Simulation summary

r²SCAN with semicore states gives a Ga atom (bonded to 4 O at 1.80 to 1.88 Å) (the higher in coupling of 2 such) in amorphous Ga-Zn-O with Ga:Zn = 1:2 (quenched, defect-free, sample ID 3) (remark: such values missed their lab check; a learned potential made the glass) a C_Q(⁷¹Ga) of -10.4 MHz.

LAK on r²SCAN geometries predicts that a Ga atom (bonded to 5 O at 1.90 to 2.03 Å) in amorphous In-Ga-Zn oxide (In:Ga:Zn = 1:2:1) (defect-free, quenched sample 8) (remark: such values missed their lab check; a learned potential made the glass) has a C_Q(⁷¹Ga) of 5.5 MHz.

LAK on r²SCAN geometries gives a Ga atom (neighbours O at 1.84, 1.84 and 1.88 Å; H at 1.65 Å; nearest metal In at 3.18 Å; 1.65 Å from the defect) at an O vacancy holding two H (charge 0; as two H on metals; the missing O was bonded to 2 In, 1 Ga and 1 Zn; nearest metals Zn at 1.7 Å, Ga at 2.0 Å, In at 2.8 Å, In at 2.8 Å and In at 3.2 Å) in amorphous oxide with a metal composition of In:Ga:Zn = 3:2:1 (remark: such values missed their lab check; a learned potential made the glass; includes a lasting rearrangement of the glass; the sign means little, as η is near 1) a C_Q(⁷¹Ga) of -11.1 MHz and an asymmetry ηQ of the quadrupole coupling tensor of 0.84.

r²SCAN with semicore states gives a Ga atom (bonded to 5 O at 1.81 to 2.02 Å) in amorphous In-Ga-Zn oxide (In:Ga:Zn = 2:3:1) (defect-free, quenched sample 3) (remark: such values missed their lab check; a learned potential made the glass) a C_Q(⁷¹Ga) of -13.4 MHz.

HSE06 on r²SCAN geometries gives a Ga atom (bonded to 4 O; 3.20 Å from the defect) at interstitial H (charge -1; as a hydroxyl; nearest metals Ga at 2.6 Å, Ga at 2.6 Å, Ga at 2.7 Å, Ga at 2.8 Å and Ga at 3.0 Å) in amorphous In-Ga-O with In:Ga = 1:5 (remark: such values missed their lab check; a learned potential made the glass; metals trap two of the electrons, and in HSE06 such forms are almost never as stable as charge +1; includes a lasting rearrangement of the glass) a C_Q(⁷¹Ga) of -17.0 MHz.

HSE06 on r²SCAN geometries predicts that a Ga atom (bonded to 4 O; 3.20 Å from the defect) at an O vacancy with two H 3.4 and 5.8 Å away (charge +2; as one H on metal and a hydroxyl; the missing O was bonded to 2 Ga and 1 Zn; the metals nearest to the vacant site are Ga at 1.7 Å, Ga at 2.0 Å, Zn at 2.2 Å, Ga at 3.3 Å and Zn at 3.4 Å) in amorphous Ga-Zn oxide (Ga:Zn = 2:1) (remark: such values missed their lab check; a learned potential made the glass; includes a lasting rearrangement of the glass) has a C_Q(⁷¹Ga) of 9.0 MHz.

HSE06 on r²SCAN geometries predicts that a Ga atom (neighbours O at 1.88, 1.91, 1.98 and 1.99 Å; H at 1.69 Å; nearest metal Ga at 2.89 Å; 1.69 Å from the defect) at an O vacancy with one H 4.3 Å away (charge -1; as H on metal; the missing O was bonded to 1 In and 2 Ga; the metals nearest to the vacant site are Ga at 1.6 Å, Ga at 1.7 Å, In at 1.8 Å, Ga at 2.7 Å and Ga at 4.2 Å) in amorphous In-Ga-O with In:Ga = 1:1 (remark: such values missed their lab check; a learned potential made the glass; metals trap two of the electrons, and in HSE06 such forms are almost never as stable as charge +1) has a C_Q(⁷¹Ga) of 20.2 MHz and an asymmetry ηQ of the quadrupole coupling tensor of 0.82.

HSE06 on r²SCAN geometries predicts that a Ga atom (bonded to 5 O; 3.89 Å from the defect) at interstitial H (charge -1; as H on metal; nearest metals Ga at 1.5 Å, Ga at 2.5 Å, Ga at 2.8 Å, Ga at 3.2 Å and Ga at 3.4 Å) in amorphous Ga₂O₃ (remark: such values missed their lab check; a learned potential made the glass; usually not the lowest form at this charge) has a C_Q(⁷¹Ga) of -23.0 MHz.

HSE06 on r²SCAN geometries gives a Ga atom (bonded to 4 O; 3.03 Å from the defect) at an O vacancy holding one H (charge +1; as H on metal; the missing O was bonded to 3 Ga; nearest metals Ga at 1.8 Å, Ga at 1.8 Å, Ga at 2.0 Å, Zn at 2.9 Å and Ga at 3.0 Å) in amorphous Ga-Zn-O with Ga:Zn = 5:1 (remark: such values missed their lab check; a learned potential made the glass) a C_Q(⁷¹Ga) of 19.3 MHz.

HSE06 on r²SCAN geometries gives a Ga atom (neighbours O at 1.81, 1.89 and 1.90 Å; H at 1.62 Å; nearest metal Zn at 3.05 Å; 1.62 Å from the defect) at an O vacancy holding one H (charge +1; as H on metal; the missing O was bonded to 2 Ga and 1 Zn; nearest metals Ga at 1.8 Å, Zn at 2.1 Å, Ga at 2.8 Å, Zn at 2.9 Å and Ga at 3.2 Å) in amorphous Ga-Zn-O with Ga:Zn = 1:1 (remark: such values missed their lab check; a learned potential made the glass) a C_Q(⁷¹Ga) of 15.3 MHz and an asymmetry ηQ of the quadrupole coupling tensor of 0.71.

HSE06 on r²SCAN geometries gives a Ga atom (bonded to 5 O; 2.44 Å from the defect) at an O vacancy holding one H (charge +1; as H on metal; the missing O was bonded to 2 Ga; nearest metals Ga at 1.8 Å, Ga at 2.4 Å, Zn at 2.7 Å, Ga at 2.9 Å and Zn at 3.0 Å) in amorphous oxide with a metal composition of In:Ga:Zn = 1:4:1 (remark: such values missed their lab check; a learned potential made the glass) a C_Q(⁷¹Ga) of 30.3 MHz.

DFT-r2SCAN gives a Ga atom (bonded to 5 O; 3.13 Å from the defect) at interstitial H (charge -1; as H on metal; nearest metals Zn at 1.7 Å, Zn at 1.8 Å, Zn at 1.9 Å, Zn at 2.4 Å and Ga at 3.1 Å) in amorphous In-Ga-Zn oxide (In:Ga:Zn = 1:3:6) (remark: such values missed their lab check; a learned potential made the glass; usually not the lowest form at this charge; includes a lasting rearrangement of the glass) a C_Q(⁷¹Ga) of 13.4 MHz and an asymmetry ηQ of the quadrupole coupling tensor of 0.60.

HSE06 on r²SCAN geometries predicts that a Ga atom (bonded to 4 O; 3.85 Å from the defect) at an O vacancy holding one H (charge +1; as H on metal; the missing O was bonded to 3 In and 1 Ga; nearest metals Ga at 1.9 Å, In at 2.1 Å, In at 2.3 Å, In at 2.7 Å and In at 3.6 Å) in amorphous In-Ga-O with In:Ga = 1:2 (remark: such values missed their lab check; a learned potential made the glass; the sign means little, as η is near 1) has a C_Q(⁷¹Ga) of -15.1 MHz.

DFT-r2SCAN gives a Ga atom (bonded to 5 O; to 4 O without the defect; 2.38 Å from the defect) at interstitial H (charge -1; as a hydroxyl; nearest metals Ga at 2.4 Å, Ga at 2.7 Å, Ga at 2.7 Å, In at 2.7 Å and In at 2.8 Å) in amorphous oxide with a metal composition of In:Ga:Zn = 1:3:2 (remark: such values missed their lab check; a learned potential made the glass; metals trap two of the electrons, and in HSE06 such forms are almost never as stable as charge +1) a C_Q(⁷¹Ga) of -11.9 MHz and an asymmetry ηQ of the quadrupole coupling tensor of 0.81.

HSE06 on r²SCAN geometries gives a Ga atom (neighbours O at 1.82, 1.86 and 1.94 Å; H at 1.66 Å; nearest metal In at 3.16 Å; 1.66 Å from the defect) at an O vacancy holding one H (charge +1; as H on metal; the missing O was bonded to 2 In and 1 Ga; nearest metals Ga at 1.9 Å, In at 2.1 Å, In at 2.4 Å, Ga at 3.0 Å and In at 3.1 Å) in amorphous In-Ga oxide (In:Ga = 2:1) (remark: such values missed their lab check; a learned potential made the glass) a C_Q(⁷¹Ga) of 24.6 MHz and an asymmetry ηQ of the quadrupole coupling tensor of 0.61.

DFT-r2SCAN predicts that a Ga atom (bonded to 4 O; 3.05 Å from the defect) at interstitial H (charge -1; as H on metal; nearest metals Zn at 1.6 Å, In at 2.0 Å, In at 2.7 Å, Ga at 3.1 Å and In at 3.4 Å) in amorphous oxide with a metal composition of In:Ga:Zn = 3:1:1 (remark: such values missed their lab check; a learned potential made the glass; usually not the lowest form at this charge) has a C_Q(⁷¹Ga) of 23.0 MHz and an asymmetry ηQ of the quadrupole coupling tensor of 0.39.

LAK on r²SCAN geometries gives a Ga atom (with a share of the trapped electrons; neighbours O at 1.94, 1.96 and 1.97 Å; nearest metal Zn at 2.61 Å; 1.34 Å from the defect) at an O vacancy (charge 0; the missing O was bonded to 2 Ga and 1 Zn; nearest metals Ga at 1.3 Å, Zn at 1.9 Å, Ga at 2.7 Å, Zn at 2.8 Å and In at 3.4 Å) in amorphous oxide with a metal composition of In:Ga:Zn = 2:1:2 (remark: such values missed their lab check; a learned potential made the glass; includes a lasting rearrangement of the glass) a C_Q(⁷¹Ga) of -24.6 MHz and an asymmetry ηQ of the quadrupole coupling tensor of 0.12.

r²SCAN with semicore states predicts that a Ga atom (bonded to 4 O at 1.82 to 1.87 Å) (the highest in coupling of 3 such) in amorphous oxide with a metal composition of In:Ga:Zn = 4:1:1 (quenched, defect-free, sample ID 5) (remark: such values missed their lab check; a learned potential made the glass; the sign means little, as η is near 1) has a C_Q(⁷¹Ga) of 12.0 MHz.

LAK on r²SCAN geometries predicts that a Ga atom (bonded to 4 O; 3.54 Å from the defect) at an O vacancy with one H 2.1 Å away (charge -1; as H on metal; the missing O was bonded to 1 Ga and 2 Zn; the metals nearest to the vacant site are Zn at 1.4 Å, Ga at 1.6 Å, Zn at 2.8 Å, Zn at 3.4 Å and Zn at 3.6 Å) in amorphous InGaZnO₄ (remark: such values missed their lab check; a learned potential made the glass; metals trap two of the electrons, and in HSE06 such forms are almost never as stable as charge +1) has a C_Q(⁷¹Ga) of 20.2 MHz.